| crystal | space group | system | theory | remark | result |
|---|---|---|---|---|---|
| Ba3PoSe2 | No. 164 | - | HSE06 | - | volume 40 Å^3/atom |
| ZrRuI6 | P31m | neutral Ru interstitial, 24-atom cell, from the pure elements | rVV10 | - | energy of formation 2.3 eV |
| Mo3MnAl2C2 | P3m1 | (11-20) surface, 7.4 Å film | PBEsol | - | calculated band gap 0.0 eV |
| Au2Cu3In | P-62m | - | PBEsol | - | lowest zone-center optical phonon frequency (negative if imaginary) 75.77 cm⁻¹ |
| Al3CaGe2PdSr2 | No. 38 | - | MACE-MPA-0 (machine-learned potential) | - | polycrystalline transverse sound velocity 2.523 km s⁻¹; elastic Debye temperature θD 294.9 K |
| HgInPSe | R3m | (11-20) surface, 12.6 Å film | r2SCAN | - | surface energy γ 0.4 J m⁻² |
| CaRhGa3 | I4mm | - | r2SCAN | - | volume 19 Å^3/atom |
| MnCoFe6Ni16 intermetallic | No. 65 | - | HSE06 | - | DOS near EF (about ±0.4 eV) 0.309 states/eV per atom; spin polarization around the Fermi energy -28.35 %; maximum local spin moment 3.900 μ_B; excess enthalpy over a mechanical mixture of Fmmm MnFe3Ni8 and Fmmm CoFe3Ni8 2.735 meV atom⁻¹ |
| Ag2La4HgSn intermetallic | No. 47 | - | HISS | - | DOS near EF (about ±0.4 eV) 0.708 states/eV per atom; highest phonon frequency at q = 0 for the cell used in the calculation 140.1 cm⁻¹ |
| Ta4CdRh11 intermetallic | No. 123 | intermediate pair | HSE06 | - | DOS near EF (about ±0.4 eV) 0.440 states/eV per atom |
| TaNi3 intermetallic | No. 166 | (0001) surface plane, t_film = 12.8 Å | PBEsol | - | DOS near EF (about ±0.2 eV) 0.428 states/eV per atom |
| C5MoSi2Ta2 | No. 156 | neutral tantalum-on-molybdenum antisite defect, 40-atom supercell | MGGAC | - | DOS near EF (about ±0.4 eV) 0.393 states/eV per atom |
| Pd3AuSn6 intermetallic | No. 166 | - | r2SCAN | - | volume 22 Å^3/atom |
| Rh3Si | I4/mcm | (101) surface, 4.3 Å film | HSE06 | doubtful: it includes the strain energy of another functional's geometry | surface energy γ 2.1 J m⁻² |
| Ca2Ir2RuAu | C2/m | - | PET-OMat-S (machine-learned potential) | - | bulk modulus B 131 GPa |
| titanium tantalum nitride Ti5Ta3N4 | No. 99 | tungsten replacing titanium (site 1 of 5), 1 in every 20 substituted | PBEsol | - | substitution energy E_sub 0.2 eV |
| SnGe | P63/mmc | - | r2SCAN+D3(BJ) | - | volume 28 Å^3/atom |
| strontium scandium niobium oxide Sr2ScNbO6 | No. 12 | neutral native oxygen interstitial, 30-atom supercell | DSH | - | calculated width of the largest electronic gap close to EF 5.759 eV; calculated E_LUMO − E_HOMO 5.759 eV |
| PS2Sc4Si | No. 119 | (1 0 0) surface plane, t_film = 7.9 Å | r2SCAN+rVV10 | doubtful | DOS near EF (about ±0.2 eV) 0.280 states/eV per atom |
| ordered Sc0.25In0.75N | No. 160 | sulfur replacing nitrogen (site 2 of 4), 1 in every 16 substituted | HSE06 | - | calculated width of the largest electronic gap close to EF 1.093 eV; calculated E_LUMO − E_HOMO 0.000 eV |
| Ta2VO6 | C2/m | Cl substituting for O (next to 1 Ta), 1 in 24 | PBEsol+DMFT | - | largest local d moment surviving at long times in the paramagnet 2.973 μ_B; instantaneous d-shell moment (maximum over sites) 3.035 μ_B |
| VWFe2 intermetallic | - | film with its surfaces parallel to the (110) planes, ~8 Å thick, outermost Fe replaced by Ru | PBEsol | - | nearest-neighbor distance averaged over all atoms 2.452 angstrom; vertical distance between the top and bottom atoms 6.391 angstrom; distance from a substituent to the closest unsubstituted atom of the slab 2.440 angstrom |
| AsIn3N2 | No. 8 | neutral indium vacancy defect (site 4 of 6), vs. pure elements, 36 atoms/cell | r2SCAN | - | energy of formation 5.0 eV |
| MgCdHgS3 | Imm2 | - | r2SCAN+rVV10+SOC | - | calculated smallest direct gap 1.386 eV |
| chalcopyrite CuGaSe2 | I-42d | As substituting for Ga, 1 in 8 | PET-OMat-S+D3(BJ) (machine-learned potential) | - | substitution energy E_sub 2.1 eV |
| cadmium tin sulfide Cd4SnS5 | No. 139 | neutral sulfur vacancy defect (next to 2 Cd and 4 Sn), 50-atom supercell | r2SCAN+D3(BJ)-ATM | - | DOS near EF (about ±0.4 eV) 0.101 states/eV per atom |
| 6R-Se2Ta | No. 160 | rhenium replacing tantalum (site 2 of 2), 1 in every 8 substituted | r2SCAN | - | DOS near EF (about ±0.4 eV) 0.344 states/eV per atom |
| Y4InSe2S | I4/mmm | - | PET-MAD-S 1.6 (machine-learned potential) | - | volume 25 Å^3/atom |
| GeSeTe3Zr | No. 36 | - | rVV10 | - | heat of formation -0.6 eV per atom |
| MnPtS2Se2 | No. 10 | - | r2SCAN | not the ground state | net magnetic moment μ 0.5 μB per atom |
| ordered Ag2Al0.5Ga0.5 | No. 26 | - | r2SCAN | - | volume 17 Å^3/atom |
| tantalum tungsten molybdenum phosphide Ta2W2Mo3P7 | No. 156 | neutral native tantalum interstitial, vs. pure elements, 56 atoms/cell | HSE06 | doubtful: it includes the strain energy of another functional's geometry | energy of formation 6.9 eV |